Cu2B2Se3S (C2)
functional: DFT-HSE06
calculated band gap: 2.36 eV

layered perovskite Sr2Nb2O7 (Cmc2_1)
functional: DD-r²SCANH with spin-orbit coupling
calculated band gap: 5.10 eV
experiment: band gap = 4.1 eV ((110) layered perovskite)